{"formula": "first TS of Si-N bond scission by HCl in aqueous solution (Si(NHSiH3)2(OH)-NHSiH3 cluster model of silicon nitride)", "case": "3 further explicit waters, etchant at 1 mol/L, its parts already together, associative path; at this point: Si-Cl forms", "xc": "ωB97M-V/SMD//B3LYP-D4", "Si-N Wiberg bond order (bond to the leaving group)": 0.50, "intrinsic atomic orbital charge on the central Si [e]": 1.72, "intrinsic atomic orbital charge on the leaving N [e]": -0.94, "Si-Cl Wiberg bond order (forming bond)": 0.27}
{"formula": "the transition state of the gas-phase addition MoO2Cl2 + SiH4 → MoH(O)(SiH3O)Cl2", "case": "singlet path", "xc": "ωB97X-D3(BJ)", "magnitude of the imaginary frequency [cm-1]": 373, "Mo-Si distance (additional bond between the two reactants) [Å]": 2.82, "Mo-Si Mayer bond order (additional bond between the two reactants)": 0.26, "total Hirshfeld charge on the first reactant's atoms [e]": -0.06}
{"formula": "CH2CHCH adsorbed on Si-terminated PtSi(011) (axes b < a < c)", "xc": "rev-vdW-DF2", "remark": "this method missed its lab check", "formation energy (against CH4(g) and H2(g)) [eV]": 2.00}
{"formula": "solid Mo(C5H4tBu)2Cl2", "case": "molecular crystal, space group P21", "xc": "r2SCAN+rVV10//rev-vdW-DF2", "remark": "the same calculation in rev-vdW-DF2 missed its lab check on differences between like compounds; melting and decomposition are ignored", "log10 of the vapor pressure in Pa (25 °C)": -11.4, "log10 of the vapor pressure in Pa (225 °C)": -0.1, "log10 of the vapor pressure in Pa (275 °C)": 1.4, "log10 of the vapor pressure in Pa (325 °C)": 2.7, "sublimation temperature at a vapor pressure of 1 Torr [K]": 575}